[PET-MAD-S 1.6 (machine-learned potential)] Sc4Ba3O9 (R-3), +4.5% biaxial strain in the (11-20) plane: elastic strain energy = 43.49 meV atom⁻¹, average in-plane normal stress (+ tensile, − compressive) = 9.994 GPa
[DFT (r2SCAN)] MnSr2O3 (Immm), -1% uniaxial strain along [010]: a-axis lattice constant = 3.589 angstrom, length of lattice vector b = 3.855 angstrom, unit cell dimension c = 12.71 angstrom, crystal density = 5.254 g/cm³, average nearest-neighbor distance ⟨d_NN⟩ = 2.136 angstrom, min. O–1NN distance = 1.927 angstrom